| crystal | case | theory | remark | Co 2p3/2 core-level binding energy (CLBE, Fermi-level reference, aligned to one measured peak) [eV] |
|---|---|---|---|---|
| bare Co(0001) | surface Co atom (bonded to 9 Co, and to I of the adsorbate; 0.1 Å above the adsorbate-free surface's top heavy atom; one of 4 alike) beside intact adsorbed SiH2I2, coverage 1.19 per nm² | RPBE ΔSCF on r2SCAN+rVV10 geometries | its lab check passed, but had no case like this; its calibration, in a metal, may not carry over; at best metastable, as a reacted form is lower; about the mean of a spin-split line | 778.11 |
| bare C54-TiSi2(001) | Co atom (in C3CoO3; bonded to 3 C, and to 2 Si and Ti of the surface) of reacted Co(CO)3(NO) (split into C3CoO3 (on Si and Ti), N (on Si and Ti) and O (on Si and Ti)), coverage 0.64 per nm² | RPBE ΔSCF on r2SCAN+rVV10 geometries | its lab check passed, but had no case like this; the thin slab distorts; the surface is metastable, as it has a lower form; its calibration, in a metal, may not carry over; other products may be lower; less sure for a transition metal in a compound | 779.98 |